glassy InGaZnO₄, In atom (bonded to 6 O; to 5 O without the defect; 2.51 Å from the defect) at interstitial H (charge -1; as a hydroxyl; nearest metals Ga at 2.4 Å, In at 2.5 Å, In at 2.7 Å, In at 2.9 Å and In at 3.1 Å); r2SCAN (remark: not checked against measurements; a learned potential made the glass; metals trap two of the electrons, and in HSE06 such forms are almost never as stable as charge +1; includes a lasting rearrangement of the glass; without the cell's charged background, about 0.2 eV higher per unit of positive charge; with the core hole its sign may differ); initial-state ΔBE(In 1s) vs. the In mean in the defect-free film: 0.22 eV; In 1s binding energy shift in the initial-state approximation, relative to the same atom without the defect: -0.04 eV